Calculated properties

Crystal  System  Theory  Remark  Result
the aqueous equilibrium [Sc(C6H4O2)(H2O)4]⁺ ⇌ [Sc(C6H4O2)(OH)(H2O)3] + H⁺  ligand, in any protonation state: catecholate  PBE0-D3(BJ)/SMD//B3LYP-D4 with no outer waters and a literature proton hydration energy  the same calculation in ωB97M-V/SMD missed its lab check; the method's mean absolute error on like measurements is 4.1 log units  ionisation constant pKa at 25 °C 7.0
the aqueous equilibrium [CeF3(H2O)5]⁺ ⇌ [CeF3(OH)(H2O)3] + H2O + H⁺  -  ωB97M-V/SMD//B3LYP-D4 with 12 explicit outer waters  this method missed its lab check; the method's mean absolute error on like measurements is 1.6 log units  ionisation constant pKa at 25 °C 4.3; standard Gibbs energy of reaction (ΔrG°) at 25 °C 24.7 kJ/mol
the aqueous equilibrium [Ru(C2O4)2(H2O)2]⁻ ⇌ [Ru(C2O4)2(OH)(H2O)]²⁻ + H⁺  ligand, in any protonation state: oxalate  PBE0-D3(BJ)/SMD//B3LYP-D4 with no outer waters and a literature proton hydration energy  the same calculation in ωB97M-V/SMD missed its lab check; the method's mean absolute error on like measurements is 4.1 log units  ionisation constant pKa at 25 °C 5.9
acid-base equilibrium Ba(C2H3O2)(H2O)8⁺ = Ba(C2H3O2)(OH)(H2O)4⁰ + 3 H2O + H⁺ in aqueous medium  ligand, in any protonation state: acetate  PBE0-D3(BJ)/SMD//B3LYP-D4 with no outer waters and a literature proton hydration energy  the same calculation in ωB97M-V/SMD missed its lab check; the method's mean absolute error on like measurements is 4.1 log units  ionisation constant pKa at 25 °C 17.3
dissociation equilibrium [Bi(C6H5O2)(H2O)6]²⁺ ⇄ H⁺ + [Bi(C6H4O2)(H2O)3]⁺ + 3 H2O in aqueous medium  ligand, in any protonation state: catecholate  PBE0-D3(BJ)/SMD//B3LYP-D4 with no outer waters and a literature proton hydration energy  the same calculation in ωB97M-V/SMD missed its lab check; the method's mean absolute error on like measurements is 4.1 log units  ionisation constant pKa at 25 °C -7.0
aqueous-phase deprotonation step [Ca(C6H6O7)(H2O)5] → [Ca(C6H5O7)(H2O)5]⁻ + H⁺  ligand, in any protonation state: citrate  PBE0-D3(BJ)/SMD//B3LYP-D4 with no outer waters and a literature proton hydration energy  the same calculation in ωB97M-V/SMD missed its lab check; the method's mean absolute error on like measurements is 4.1 log units  ionisation constant pKa at 25 °C 8.6
the aqueous equilibrium [Co(C3H4N2)(H2O)5]³⁺ ⇌ [Co(C3H4N2)(OH)(H2O)4]²⁺ + H⁺  ligand, in any protonation state: imidazole  ωB97M-V/SMD//B3LYP-D4 with 12 explicit outer waters  this method missed its lab check; the method's mean absolute error on like measurements is 1.6 log units; a species may have a lower form  ionisation constant pKa at 25 °C 4.0; standard Gibbs energy of reaction (ΔrG°) at 25 °C 23.1 kJ/mol
equilibrium [Sc(NH2OH)(H2O)6]³⁺ ⇌ [Sc(NH2O)(H2O)5]²⁺ + H2O + H⁺ in aqueous solution  ligand, in any protonation state: hydroxylamine  r²SCAN-D4/SMD//B3LYP-D4 with no outer waters and a literature proton hydration energy  the same calculation in ωB97M-V/SMD missed its lab check; the method's mean absolute error on like measurements is 4.0 log units  ionisation constant pKa at 25 °C -2.8
addition of H2O to aqueous [MoO2(C6H5O2)2] with loss of H⁺ to form [MoO2(C6H4O2)(C6H5O2)(H2O)]⁻  ligand, in any protonation state: catecholate  ωB97M-V/C-PCM//B3LYP-D4 with no outer waters and a literature proton hydration energy  the same calculation in ωB97M-V/SMD missed its lab check  ionisation constant pKa at 25 °C -2.6
formation of [CeCl2(OH)(H2O)4]⁺(aq) from [CeCl2(H2O)6]²⁺(aq) with release of H⁺ and H2O into solution  -  r²SCAN-D4/SMD//B3LYP-D4 with 12 explicit outer waters  the same calculation in ωB97M-V/SMD missed its lab check; the method's mean absolute error on like measurements is 2.6 log units  ionisation constant pKa at 25 °C -1.2
the aqueous equilibrium [Cu(C3H4N2)2(H2O)3]²⁺ ⇌ [Cu(C3H4N2)2(OH)(H2O)2]⁺ + H⁺  ligand, in any protonation state: imidazole  r²SCAN-D4/SMD//B3LYP-D4 with 12 explicit outer waters  the same calculation in ωB97M-V/SMD missed its lab check; the method's mean absolute error on like measurements is 2.6 log units  ionisation constant pKa at 25 °C 5.2
acid ionization of [Ru(C2H3N3)2(H2O)4]³⁺ in water to H⁺ and the conjugate base [Ru(C2H3N3)2(OH)(H2O)3]²⁺  ligand, in any protonation state: 1,2,4-triazole  LC-ωPBE-D3(BJ)/SMD//B3LYP-D4 with no outer waters and a literature proton hydration energy  the same calculation in ωB97M-V/SMD missed its lab check; the method's mean absolute error on like measurements is 4.1 log units  ionisation constant pKa at 25 °C -2.2
equilibrium [Cr(C2H8NO)(OH)(H2O)4]³⁺ ⇌ [Cr(C2H6NO)(H2O)4]²⁺ + H2O + H⁺ in aqueous solution  ligand, in any protonation state: ethanolamine  PBE0-D3(BJ)/SMD//B3LYP-D4 with 12 explicit outer waters  the same calculation in ωB97M-V/SMD missed its lab check; the method's mean absolute error on like measurements is 2.2 log units  ionisation constant pKa at 25 °C -1.5
the aqueous equilibrium [Co(C2HO4)(H2O)5]²⁺ ⇌ [Co(C2O4)(H2O)4]⁺ + H2O + H⁺  ligand, in any protonation state: oxalate  ωB97M-V/SMD//B3LYP-D4 with 12 explicit outer waters plus a DLPNO-CCSD(T) correction found without them  the same calculation in ωB97M-V/SMD missed its lab check; the method's mean absolute error on like measurements is 1.9 log units; a structure keeps a stray imaginary mode; a large T1 diagnostic  ionisation constant pKa at 25 °C -9.8
aqueous-phase deprotonation step [Au(C5H7O2)(H2O)] → [Au(C5H7O2)(OH)]⁻ + H⁺  ligand, in any protonation state: acetylacetonate  ωB97M-V/C-PCM//B3LYP-D4 with no outer waters and a literature proton hydration energy  the same calculation in ωB97M-V/SMD missed its lab check  ionisation constant pKa at 25 °C 7.3
aqueous-phase conversion of [Bi(C6H4O2)(H2O)3]⁺ to [Bi(C6H4O2)(OH)(H2O)2] with release of H⁺  ligand, in any protonation state: catecholate  r²SCAN-D4/SMD//B3LYP-D4 with 12 explicit outer waters  the same calculation in ωB97M-V/SMD missed its lab check; the method's mean absolute error on like measurements is 2.6 log units  ionisation constant pKa at 25 °C 2.2